Simulation summary

C4H26B14N4O26 (space group P-1)
functional: r²SCAN + spin-orbit coupling
band gap Eg including spin-orbit coupling (r2SCAN): 6.44 eV

LaPt2Sb2 (space group P21/m)
functional: r²SCAN
distance between the nearest platinum and antimony atoms: 2.62 Å
distance between the nearest lanthanum and platinum atoms: 3.10 Å